## the reaction HCl* → Cl* + H* on Ir(111) precovered with 5.8 CO per nm², 1.03 nm² cell
r2SCAN+rVV10//rev-vdW-DF2 results
remark: the same calculation in rev-vdW-DF2 missed its lab check on clean surfaces' barriers; it binds differently on the clean surface
ΔE_a,app (covered − clean), with gas-phase reference states: 0.05 eV

## TiSi [Pnma], H interstitial (Hᵢ), most favorable position, H surrounded by 4 Ti and 4 Si atoms
DFT-r2SCAN results
remark: rough, from a coarse k-mesh
Ω_rel: 0.9 Å3

## amorphous oxide with a metal composition of In:Ga:Zn = 1:1:2, Zn atom (bonded to 4 O; 3.49 Å from the defect) at an O vacancy (charge 0; the missing O was bonded to 1 Ga and 2 Zn; nearest metals Ga at 1.5 Å, Zn at 1.6 Å, Zn at 2.0 Å, Zn at 3.5 Å and Zn at 3.6 Å)
LAK on r2SCAN geometries results
remark: such values missed their lab check; a learned potential made the glass; the sign means little, as η is near 1
nuclear quadrupole coupling constant C_Q of ⁶⁷Zn: 23.6 MHz

## o-Hf₀.₅Zr₀.₅O₂(100) on a-SiO₂, Zr atom (bonded to 7 O at 2.09 to 2.64 Å and 1 H at 2.15 Å; bonded to the added H; 3.6 Å into the orthorhombic Hf0.5Zr0.5O2 from the interface) at interstitial H (charge -1; 4.1 Å into the orthorhombic Hf0.5Zr0.5O2 from the interface) in a stack
PBEsol ΔSCF on HSE06 geometries results
remark: atoms' shifts narrowly missed their lab check; one small model of the interface; the alloy is an ordered stand-in
core-level Zr 3d binding-energy shift (relative to the mean line inside the orthorhombic Hf0.5Zr0.5O2 without the defect): -0.24 eV
initial-state part of the Zr 3d shift (relative to the mean line inside the orthorhombic Hf0.5Zr0.5O2 without the defect): -0.14 eV
final-state binding-energy shift ΔE_final of Zr 3d w.r.t. the interior average of defect-free o-phase Hf₀.₅Zr₀.₅O₂: -0.10 eV

## gas-phase reaction SiH2(PMe3) → SiH2 + PMe3
a collision-limit estimate on CCSD(T)//PBE0-D3(BJ) results
remark: not checked against measurements
log10(k∞,max/s⁻¹) at 200 °C: 0.1
log10(k∞,max/s⁻¹) at 300 °C: 3.1
log10(k∞,max/s⁻¹) at 400 °C: 5.1

## HfZrO₄ [Pc], Cr dopant on a Hf site (CrHf), ordered phase of the alloy, minimum-energy defect configuration at each q
DFT-r2SCAN results
remark: the supercell may bias an open shell's anisotropy; not checked against measurements
lowest principal value of the defect elastic dipole, q = -1, Fermi energy at the valence-band maximum (expansion positive): -4.0 eV
P_2 (principal elastic dipole components ordered P_1 ≤ P_2 ≤ P_3, positive = expansive), q = -1, E_F = E_VBM: -3.0 eV
maximum principal elastic dipole, charge -1, E_F − E_VBM = 0 (positive for expansion): 3.4 eV

## reaction cyclo[C(CH₂CH₃)(SiH)CHCHCHCH]* → cyclo[C(CH₂CH₃)(Si)CHCHCHCH]* + H* on Si-terminated NiSi₂(111)
optB88-vdW//rev-vdW-DF2 results
remark: not checked against measurements
energy change of the surface reaction, each species adsorbed on its own: 0.11 eV

## ligand redistribution RhCl(CO)₂(g) + AlI₃(g) → RhI(CO)₂(g) + AlClI₂(g)
r2SCAN-D4//ωB97X-D3(BJ) results
remark: not checked against measurements
molar reaction enthalpy Δ_rH at T = 298 K: -39.4 kJ mol⁻¹

## dissociative attachment of a free electron to CHI₂ (gas phase, products CHI⁻ and I)
r2SCAN-D4//ωB97X-D3(BJ) results
remark: not checked against measurements
thermochemical reaction threshold ΔE(0 K): 0.81 eV

## NHNH(ads) → 2 NH(ads) on Ru(101̄5)
rev-vdW-DF2 results
remark: not checked against measurements
energy change of the surface reaction, each species adsorbed on its own: -1.46 eV

## gaseous LiCl
PBE0-D3(BJ) results
total dipole moment: 7.01 D
orbital energy of the HOMO: -7.15 eV
theoretical E_LUMO − E_HOMO: 5.83 eV
E_ZPE: 3.8 kJ mol⁻¹
standard molar entropy at 298 K: 213 J/(mol K)
ω of the strongest IR band (harmonic): 643 cm^-1

## dangling bond of Ge3≡Ge• type near the Ge(001)/GeO₂ interface, 0.9 Å into the Ge from interface 1, total charge 0, reaction: Ge• + H2 → Ge-H + H
r2SCAN+rVV10 results
remark: one path at one site in one model; not checked against measurements
forward activation energy: 1.46 eV